Computed values

1. Al3V (vanadium trialuminide) in I4/mmm, No. 139, randomly distributed substitutional V on Al sites, D022 structure, 6.2 per 100 lattice sites, or 8% of the Al sites, begun with parallel moments: PBEsol closest V···V contact 2.31 Å, smallest separation between any vanadium atom and its nearest aluminum neighbour 2.57 Å, closest Al···Al contact 2.61 Å
2. VSi2 (vanadium disilicide) in P6222, No. 180, randomly distributed substitutional V on Si sites, concentration 5% on the silicon sublattice, 3.2 per 100 sites overall: PBEsol closest V···V contact 2.46 Å, smallest separation between any vanadium atom and its nearest silicon neighbour 2.45 Å, closest Si···Si contact 2.44 Å